{"formula": "Sr3ZrGe2O9", "sg": "P-3m1", "xc": "DFT (r2SCAN)", "average volume per atom [Å^3/atom]": 12.0}
{"formula": "SrCu2O2", "sg": "Immm", "xc": "DFT (r2SCAN)", "heat of formation [eV atom⁻¹]": -1.41}
{"formula": "MoTe6O6F30", "sg": "P-1", "xc": "r²SCAN+rVV10", "shear modulus [GPa]": 13, "Young's modulus of elasticity [GPa]": 31}
{"formula": "LaSc(BO3)2", "sg": "R-3", "xc": "hybrid DFT (HSE06)", "magnetic moment per atom [μB/atom]": 0.00}
{"formula": "Ni3Sn2Ir4Te6", "sg": "P-3m1", "xc": "r²SCAN+rVV10", "heat of formation [eV atom⁻¹]": -0.19}
{"formula": "Li2CoN", "sg": "P-3m1", "xc": "DFT (r2SCAN)", "bulk modulus B [GPa]": 76}
{"formula": "Cu3TiO4", "sg": "P2/m", "xc": "r²SCAN+U+rVV10", "magnetic moment per atom [μB/atom]": 0.00}
{"formula": "V2Mn3As3", "sg": "P63/mcm", "case": "(0001) surface", "xc": "DFT (r2SCAN)", "r2SCAN molecular adsorption energy of NH3 [eV]": -1.09}